cyclo[CH(CH2CH3)CH2CH2CH2CH2]* → cyclo[C(CH2CH3)CH2CH2CH2CH2]* + H* on CsCl-type RuSi(110) with mixed Ru/Si termination / rev-vdW-DF2 (remark: this method missed its lab check) / intrinsic activation energy of the surface step, from the adsorbed reactant 1.39 eV / transition-state energy relative to the gas-phase reactant 0.63 eV
C2H5* decomposition to CH3CH* + H* over Mo/N-terminated β-Mo2N(001) / optB88-vdW//rev-vdW-DF2 (remark: the same calculation in rev-vdW-DF2 missed its lab check) / intrinsic activation energy of the surface step, from the adsorbed reactant 0.68 eV